Al2O3/In0.5Ga0.5As(110) with Ga_As near the interface (IF 1, upper (110) In0.5Ga0.5As face against Al2O3, depth 5.1 Å in In0.5Ga0.5As, NN: 2 Ga, 2 In) was studied in HISS (remark: one site in one model; one charge is only metastable; the same calculation in HSE06 missed its lab check), where its ε(+2/+1) − E_VBM, In0.5Ga0.5As equals -0.21 eV.